First-principles data

Calculations on the point defect Cd_Hg (site 2 of 3) in rhombohedral MgHg₃Te₄ in R3m, #160 (16.7% Cd) with HSE06 hybrid DFT yield a calculated maximum bandgap in the neighbourhood of the Fermi energy of 0.537 eV and a calculated E_LUMO − E_HOMO of 0.537 eV. Calculations on orthorhombic Sr₂Ga₃ in Fdd2, #43 with HSE06 hybrid DFT yield an average DOS within approximately ±0.4 eV of the Fermi level of 0.420 states/eV per atom. Calculations on F substituting for O in SrLa2RuO6 in R-3 (1 in 24) with GW (G0W0 from r²SCAN) (remark: doubtful) yield a calculated maximum bandgap in the neighbourhood of the Fermi energy of 1.187 eV. With MS0, we obtain for the (0001) facet of hexagonal Ru₃Co in P6₃/mmc, #194 (8.3 Å film) (remark: doubtful: it includes the strain energy of another functional's geometry) a γ_surf of 2.86 J/m2. Calculations on Ta3NbPt12 in Fmm2 with PET-OMat-S (machine-learned potential) yield a mean atomic volume of 15.9 Å³/atom. With r²SCAN+rVV10, we obtain for the (001) surface of HfTaSi in I4/mmm (7.2 Å film) (remark: doubtful: it includes the strain energy of another functional's geometry) a γ_surf of 2.21 J/m2. With r²SCAN+D3(BJ), we obtain for vanadium substituting for tungsten (next to 6 S) in orthorhombic NbW₃S₆Se₂ in Imm2, #44 (1 in 6) a lattice parameter a of 3.246 angstrom, a unit-cell parameter b of 24.80 angstrom, a c-axis length of 5.611 angstrom, an avg. dopant–NN distance (6 neighbors) of 2.376 angstrom and a ΔV_atom/V_atom of -0.428 %. In experiments on undoped MgSe (zincblende, F-43m), the band gap is 4.0 eV. Calculations on the point defect Nb_Mg in rock-salt magnesium selenide in Fm3̄m, #225 (1 in 16) with WC yield a calculated maximum bandgap in the neighbourhood of the Fermi energy of 1.427 eV and a calculated E_LUMO − E_HOMO of 0.171 eV. Calculations on orthorhombic CeNiAl₄ in Cmcm, #63 with HSE06 hybrid DFT yield a ΔHf of -0.61 eV/atom. With PBEsol+D3(BJ), we obtain for the neutral point defect Vac_Ga (site 2 of 2) in monoclinic In₃Ga₂AlP₆ in Pm, #6 (24-atom cell) (remark: doubtful: the moment doesn't fit the electron count, so bands are partly filled on this k-mesh) a total magnetization of the cell of 0.810 μB and a maximum spin magnetic moment on a single atom of 0.105 μB. Calculations on monoclinic Mg₂La₃Ga₉ in C2/m, #12 with HISS yield an average DOS within approximately ±0.4 eV of the Fermi level of 0.285 states/eV per atom. Calculations on the neutral point defect Vac_Se (6-fold site) in rhombohedral MgY₃Sc₃Se₈ in R3̄m, #166 (30-atom cell, from the pure elements) with r2SCAN meta-GGA yield a defect formation energy of 4.27 eV.